Q: What does r2SCAN give for an O atom (bonded to 1 In, 1 Ga and 1 Zn at 1.82 to 2.11 Å) (the higher in coupling of 2 such) in a-InGaZnO4 (low density, 5.24 g/cc) (pristine structure from quench run 1) (remark: such values missed their lab check; a learned potential made the glass)?
A: The ¹⁷O QCC (C_Q) is 4.73 MHz and the EFG asymmetry parameter η is 0.17.